First-principles data

VBr5 (Pmmn) by r2SCAN+D4 => calculated bandgap energy 0.7 eV
W$_{2}$HfO$_{6}$ (P4$_{2}$/mnm, no. 136) by HSE06 => calculated bandgap energy 0.3 eV
ThRa$_{2}$O$_{4}$ (P2$_{1}$/c, no. 14) by HSE06 => calculated bandgap energy 4.1 eV
Ti$_{2}$Hf$_{7}$Se (P$\bar{6}$m2, no. 187) by r2SCAN => calculated bandgap energy 0.0 eV
LaF$_{3}$ (P6$_{3}$/mmc, no. 194) by HSE06 => calculated bandgap energy 9.5 eV; vs experiment: LaF3 (P-3c1): band gap 9.7 eV
cubic Rb$_{2}$SiF$_{6}$ by PBE => calculated bandgap energy 7.0 eV
GaTiRh$_{2}$ (Fm$\bar{3}$m, no. 225) by r2SCAN => calculated bandgap energy 0.0 eV
Ba$_{2}$RaSb$_{2}$ (Pnma, no. 62) by r2SCAN+rVV10 => calculated bandgap energy 0.8 eV
Y2(CN2)3 (C2/m) by PBE => calculated bandgap energy 3.5 eV
FeLi$_{5}$N$_{3}$ (C2/m, no. 12) by r2SCAN => calculated bandgap energy 0.1 eV
chalcopyrite AlCuS$_{2}$ (I$\bar{4}$2d, no. 122) by an optimally tuned hybrid with spin-orbit coupling => calculated bandgap energy 3.6 eV; vs experiment: band gap 3.5 eV (chalcopyrite)
BeLi$_{2}$Cl$_{4}$ (P$\bar{4}$2m, no. 111) by r2SCANh => calculated bandgap energy 7.3 eV
Heusler SnMnCu$_{2}$ by r2SCAN+rVV10 => calculated bandgap energy 0.0 eV
CuLi$_{5}$Se$_{3}$ (P3m1, no. 156) by HSE06 => calculated bandgap energy 2.7 eV
CsCdAs (P63/mmc) by HSE06 with spin-orbit coupling => calculated bandgap energy 0.4 eV
U2Si (Cmcm), no spin by r2SCAN => calculated bandgap energy 0.0 eV